Cu (111), bare, reaction C3H7O* → C3H7* + O* at a full inhibitor layer of isopropanol (bound by iPrOH → C3H7O* + ½ H2; 3.4 per nm²), in-plane cell area 1.48 nm²
functional: transition-state theory on optB88-vdW//r²SCAN+rVV10
remark: r2SCAN+rVV10 missed its lab check on layers' densities and losses; with estimated vibrations
log10 of the rate constant of the forward reaction in s⁻¹ (250 °C): -2.5

W (110), bare, tris(methylcyclopentadienyl)yttrium adsorbed on a full inhibitor layer of (dimethylamino)trimethylsilane (bound by SiMe3(NMe2) → SiC5H14N* + ½ H2; 2.0 per nm²), less one molecule per cell,, in-plane cell area 1.48 nm²
functional: transition-state theory on optB88-vdW//r²SCAN+rVV10
remark: not checked against measurements; with estimated vibrations
Arrhenius activation energy of molecular desorption (250 °C): 2.47 eV
log10 of the rate constant of molecular desorption in s⁻¹ (150 °C): -9.6
log10 of the rate constant of molecular desorption in s⁻¹ (250 °C): -4.0
log10 of the rate constant of molecular desorption in s⁻¹ (350 °C): -0.2

aminated m-HfO2(001) slab carrying bridge-bonded NH2 (3.8 nm⁻²) and bridge-bonded OH (3.8 nm⁻²), reaction O-H* + HfCl4 → O-HfCl3* + HCl at a full inhibitor layer of aniline (bound by aniline + NH2* → C6H6N* + NH3; 3.8 per nm²), cell footprint 1.06 nm², gas pressure set to 10 Pa
functional: transition-state theory on r²SCAN+rVV10
remark: not checked against measurements; from a constrained structure, not a true saddle; the slab has a lower form; the true top may be higher; with estimated vibrations
log10 of the net rate per site in s⁻¹, ignoring competing reactions (150 °C): -17.4
log10 of the net rate per site in s⁻¹, ignoring competing reactions (250 °C): -14.2
log10 of the net rate per site in s⁻¹, ignoring competing reactions (350 °C): -12.0

OH-terminated amorphous SiO2 (4.1 OH nm⁻²), reaction O-H* + Mo(MeCp)(CO)2(NO) → O-Mo(CO)2(NO)* + MeCpH (Mo(MeCp)(CO)2(NO) = dicarbonyl(methylcyclopentadienyl)(nitrosyl)molybdenum) at a full inhibitor layer of bis(dimethylamino)dimethylsilane (bound by SiMe2(NMe2)2 + H* → SiC4H12N* + C2H7N; 2.1 per nm²), in-plane cell area 1.45 nm²
functional: ωB97M-V//r²SCAN+rVV10
remark: not checked against measurements; from a constrained structure, not a true saddle; one patch of a glass that a learned potential made; the slab has a lower form
transition-state energy (relative to the separated reactants): 0.95 eV
activation barrier (from the adsorbed state): 1.80 eV
shift of the transition-state energy by the inhibitor (inhibited less uninhibited surface, each at its best site): 0.22 eV

disordered RuO2 layer on Ru(0001), with 3.8 OH per nm² (a model of ruthenium's native oxide), reaction MoCl5 → MoCl4* + Cl* at a full inhibitor layer of aniline (bound by aniline + OH* → C6H6N* + H2O; 3.8 per nm²), less one molecule per cell,, cell footprint 1.57 nm², gas pressure set to 10 Pa
functional: transition-state theory on optB88-vdW//r²SCAN+rVV10
remark: not checked against measurements; from a constrained structure, not a true saddle; its electronic state is in doubt; one patch of a glass that a learned potential made; the product can fall back, so it assumes a further step that takes 1 s; with estimated vibrations
log10 of the net rate per site in s⁻¹, ignoring competing reactions (250 °C): 4.1
log10 of the net rate per site in s⁻¹, ignoring competing reactions (400 °C): 4.1
log10 of the net rate per site in s⁻¹, ignoring competing reactions (550 °C): 2.5

Ru (0001), bare, bis(ethylcyclopentadienyl)ruthenium adsorbed on a full inhibitor layer of CF3C2H4SH (bound by CF3C2H4SH → C3H4SF3* + ½ H2; 5.7 per nm²), cell footprint 1.57 nm², gas pressure set to 10 Pa
functional: transition-state theory on r²SCAN+rVV10
remark: not checked against measurements; with estimated vibrations
log10 of the equilibrium fractional coverage by the intact molecule, ignoring reactions (250 °C): -9.9

amorphous Al2O3 with an OH density of 7.2 nm⁻², functionalized through Ru(chd)(CO)3 → Ru(chd)(CO)2* + CO, chd = cyclohexadiene, reaction Ru(chd)(CO)2* + H2 → Ru(chd)(CO)2(H2) (which leaves the surface), cell footprint 1.11 nm², gas pressure set to 10 Pa
functional: transition-state theory on r²SCAN+rVV10
remark: not checked against measurements; one patch of a glass that a learned potential made; the saddle may be that of another motion; the slab has a lower form
Arrhenius activation energy of the reaction from the adsorbed state (250 °C): 0.73 eV
log10 of the prefactor of the reaction from the adsorbed state in s⁻¹ (250 °C): 12.5
log10 of the rate constant of the reaction from the adsorbed state in s⁻¹ (250 °C): 5.4
log10 of the reverse rate constant in s⁻¹ (250 °C): 8.3
log10 of the reaction probability per collision (250 °C): -7.6

amorphous Si3N4 with 4.3 NH2 and 4.3 NH per nm², carrying the product of CoCp(CO)2 → Co(C5H5)(CO)* + CO, reaction Co(C5H5)(CO)* + H2 → CoH(C5H5)(CO)* + H* (with that H on an atom that held the fragment), 1.16 nm² cell
functional: ωB97M-V//r²SCAN+rVV10
remark: not checked against measurements; its edge-sharing tetrahedra may be unusually reactive; one patch of a glass that a learned potential made; other bonds change too; the path runs on past a lower product; the precursor's own reaction is doubtful; the slab has a lower form
reaction energy (from the separated reactants to the adsorbed products): 0.43 eV

TiN (100), bare, MoCl5 adsorbed on a full inhibitor layer of iodoethane (bound by EtI → C2H5* + I*; 1.7 per nm²), less one molecule per cell,, cell footprint 1.78 nm², gas pressure set to 10 Pa
functional: transition-state theory on r²SCAN+rVV10
remark: not checked against measurements; its electronic state is in doubt; the inhibitors move aside, over an unknown barrier; with estimated vibrations
log10 of the equilibrium fractional coverage by the intact molecule, ignoring reactions (400 °C): 0.0

Mo (110), bare, MoCl5 adsorbed on a full inhibitor layer of hexanethiol (bound by HexSH → C6H13S* + ½ H2; 5.9 per nm²), less one molecule per cell,, in-plane cell area 1.54 nm²
functional: transition-state theory on optB88-vdW//r²SCAN+rVV10
remark: not checked against measurements; it binds more strongly between the inhibitors; the adsorbed precursor is ionized, so this holds only at about one per cell; the reference layer relaxed to a lower form; with estimated vibrations
Arrhenius activation energy of molecular desorption (400 °C): 1.52 eV
log10 of the rate constant of molecular desorption in s⁻¹ (250 °C): 2.1
log10 of the rate constant of molecular desorption in s⁻¹ (400 °C): 5.5
log10 of the rate constant of molecular desorption in s⁻¹ (550 °C): 7.5

Si(100)-(2×1), with one H on each dimer atom, reaction Si-H* + Mo(NtBu)2(NMe2)2 → Si-NMe2* + MoH(NtBu)2(NMe2) (Mo(NtBu)2(NMe2)2 = bis(tert-butylimido)bis(dimethylamido)molybdenum), 2.36 nm² cell
functional: rev-vdW-DF2//r²SCAN+rVV10
remark: not checked against measurements
reaction energy (from the separated reactants to the adsorbed products): -0.37 eV
reaction energy (from the separated reactants to the separated products): 0.06 eV
desorption energy of the gaseous product: 0.42 eV